First-principles data

AlN, vacancy–Ca defect pair (V_N–Ca_Al), charge +1, spin 1/2, about Cs symmetry, nucleus: Al with 4 N at 1.85 to 1.91 Å, 2.94 Å from the atom with the most spin, mean of 2 alike / r2SCAN on HSE06 geometries / quadrupole coupling eQVzz/h of ²⁷Al -3.84 MHz / net spin on the atom (in its Voronoi cell) 0.004 electrons